First-principles data

r2SCAN+rVV10 run on amorphous Si3N4 with 4.3 NH2 and 4.3 NH per nm², reaction N-H* + Ru(EtCp)(dmpd) → N-Ru(dmpd)* + EtCpH (Ru(EtCp)(dmpd) = (2,4-dimethylpentadienyl)(ethylcyclopentadienyl)ruthenium) at a full inhibitor layer of acetylacetone (enol) (bound by Hacac + NH2* → C5H7O2* + NH3; 3.4 per nm²), less one molecule per cell,, 1.16 nm² cell (remark: a spectator ligand has slipped on or left its metal; one patch of a glass that a learned potential made; the slab has a lower form) finished: Bader net atomic charge of the reacting N at the saddle point = -1.69 e, Bader net atomic charge of the reacting H at the saddle point = -0.03 e, Bader net atomic charge of the reacting Ru at the saddle point = 0.90 e, Bader net atomic charge of the reacting C at the saddle point = -0.08 e